Calculated properties

At the r2SCAN level, the (321) surface of Cr4Re (I4/m, #87) shows a γ_surf of 3.05 J m⁻². According to r²SCAN+rVV10, the (211) surface of K2HgSnSe4 (I-42m) has a γ_surf of 0.46 J m⁻². At the r2SCAN level, the (011) surface of Li5S4Y (Immm, #71) (remark: may be polar) shows a γ_surf of 0.62 J m⁻². At the PBEsol level, the (101) surface of orthorhombic SZO (Pnma, #62) shows a γ_surf of 1.18 J m⁻². According to r²SCAN+rVV10, the (11-20) surface of AlHSiSr (P3m1, #156) has a γ_surf of 1.13 J m⁻². At the r2SCAN level, the (100) surface of Be4Ti (I4/mmm, #139) shows a γ_surf of 2.74 J m⁻². According to r2SCAN, the (021) surface of Tb2NiRh2 (Cmce) (no spin) has a γ_surf of 1.47 J m⁻². According to r2SCAN, the (0001) surface of C2Ga2Ti3 (R-3m, #166) has a γ_surf of 0.90 J m⁻².